DFT results

When Ge2N4Sn (space group R3m, #160) is calculated with PBEsol, the C33 is 430.8 GPa, the C44 is 114.2 GPa, the Hill-averaged Poisson ratio is 0.247, the Vickers hardness H_V from an empirical formula is 18.90 GPa, the aggregate compressional wave velocity V_P is 7.369 km s⁻¹ and the transverse acoustic velocity v_T in polycrystalline form is 4.273 km s⁻¹.
When Co4Mn3Si (space group I4/mmm, #139) is calculated with PET-OMat-S (machine-learned potential), the shear modulus (VRH average) is 101.6 GPa, the aggregate Young's modulus Y (VRH) is 262.7 GPa, the C11 is 375.3 GPa, the C12 is 96.11 GPa, the C13 is 167.7 GPa and the C33 is 293.6 GPa.
When Ba2Lu2O5 (space group P4/mmm) (+3% biaxial strain in the (001) plane, other dimensions held) is calculated with r2SCAN+D4, the calculated energy gap is 2.4 eV.
We ran HISS on NbPtZn (space group P-6m2, #187) and found that its lowest q = 0 optical phonon frequency ν_opt (minus sign if imaginary) is 82.02 cm^-1.
When W (space group P6/mmm) is calculated with PBEsol, the lowest q = 0 optical phonon frequency ν_opt (minus sign if imaginary) is -208.7 cm^-1.
When Ca2LaNbO6 (space group R3, #146) (-1% biaxial strain in the (0001) plane) is calculated with PBEsol, the E(ε) − E(0) is 2.205 meV per atom and the average in-plane normal stress (+ tensile, − compressive) is -2.514 GPa.
We ran PBEsol on Co2RhAl (space group P4/mmm) and found that its total magnetic moment per atom is 0.8 μB/atom.
We ran PBEsol on Ru2Ti (space group P-6m2, #187) and found that its calculated energy gap is 0.0 eV.
We ran r²SCAN on BaF6LiZn (space group P312, #149) and found that its enthalpy of formation is -2.9 eV atom⁻¹.
We ran WC on Ag2Si2Y (space group I4/mmm, #139) and found that its enthalpy of formation is -0.5 eV atom⁻¹.
We ran PET-MAD-S 1.6 (machine-learned potential) on Ca5F4N4Sr3 (space group Cm, #8) and found that its enthalpy of formation is -2.2 eV atom⁻¹.
We ran PBEsol+DMFT on NiSeTe (space group Pmn2_1, #31) (on the lattice of PdTeSe) and found that its largest screened d-shell local moment in the paramagnetic phase is 0.259 Bohr magnetons, its maximum short-time (τ = 0) d-shell moment is 1.062 Bohr magnetons and its mass enhancement m*/m is 1.568.
When Al2GaN4Sc (space group Cmmm, #65) (at 8 GPa) is calculated with HSEsol, the calculated minimum vertical band gap is 3.495 eV.
We ran optB88-vdW on BiCa2Cl (space group R-3m, #166) and found that its enthalpy of formation is -1.5 eV atom⁻¹.
We ran r²SCAN on Ti3VC2Si2 (space group P3m1) and found that its ρ is 4.599 g/cm3, its average nearest-neighbor distance is 2.220 angstrom, its unit cell dimension a is 3.010 angstrom, its lattice constant c is 12.64 angstrom and its average of the 12 shortest interatomic distances from the Si site is 2.829 angstrom.
When Au4ZnGe2 (space group P4/mmm) is calculated with r²SCAN, the enthalpy of formation is 0.1 eV atom⁻¹.
We ran optB88-vdW on two-layer pseudowollastonite (calcium metasilicate) (space group C2/c, #15) and found that its calculated minimum vertical band gap is 4.895 eV.
We ran HSE06 on KTaF6 (space group Fm-3m) (remark: doubtful: it includes the strain energy of another functional's geometry) and found that its total energy with respect to the R-3 structure is 0.01 meV per atom.
We ran SevenNet-l3i5 (machine-learned potential) on AlAsB3P3 (space group Pm, #6) and found that its average volume per atom is 14 Å^3/atom.
When AgAuCs2Te2 (space group P-6m2, #187) is calculated with LDA, the C44 is 13.78 GPa, the Hill-averaged Poisson ratio is 0.296, the aggregate compressional wave velocity V_P is 2.879 km s⁻¹, the transverse acoustic velocity v_T in polycrystalline form is 1.550 km s⁻¹ and the Debye temperature from elastic wave velocities is 158.7 K.
We ran r²SCAN on BeHgS4Zn2 (space group R3m, #160) and found that its calculated energy gap is 1.4 eV.
When Hf2S3Se3Ti (space group R3, #146) is calculated with PBEsol+DMFT, the largest screened d-shell local moment in the paramagnetic phase is 0.000 Bohr magnetons and the maximum short-time (τ = 0) d-shell moment is 1.435 Bohr magnetons.
When ClI3Sb4Te4 (space group Cm, #8) is calculated with HSE06+D3(BJ), the calculated minimum vertical band gap is 1.055 eV.
When GaSc2 (space group I4/mmm, #139) is calculated with AM05, the calculated energy gap is 0.0 eV.
We ran PBEsol+DMFT on BHfRu3 (space group Pm-3m, #221) and found that its largest screened d-shell local moment in the paramagnetic phase is 0.088 Bohr magnetons, its maximum short-time (τ = 0) d-shell moment is 1.487 Bohr magnetons and its mass enhancement m*/m is 1.169.
When Al2In2N7Sc3 (space group R-3m, #166) (+2% biaxial strain in the (0001) plane) is calculated with r²SCAN (remark: without LO-TO splitting), the highest optical phonon frequency at Γ is 685 cm^-1.
When Cd2S3SeZn2 (space group Pmm2, #25) is calculated with PET-OMat-S (machine-learned potential), the enthalpy of formation is -0.7 eV atom⁻¹.
We ran HSE06 on La2N (space group P4/mmm, #123) (on the lattice of La2O) and found that its calculated energy gap is 0.0 eV.
When KO4Se (space group P-1, #2) is calculated with PBEsol, the calculated minimum vertical band gap is 3.274 eV.
When Rb4SSe (space group P4/mmm) (+0.5% biaxial strain in the (001) plane) is calculated with vdW-DF-cx, the E(ε) − E(0) is 0.226 meV per atom and the average in-plane normal stress (+ tensile, − compressive) is 0.171 GPa.
When PbSe2Sr (space group C2/m, #12) (on the lattice of SrSnSe2) is calculated with PBEsol, the lowest q = 0 optical phonon frequency ν_opt (minus sign if imaginary) is 41.63 cm^-1.
We ran PBEsol on BaSr2HfSn2O9 (space group P3m1) and found that its calculated minimum vertical band gap is 3.114 eV.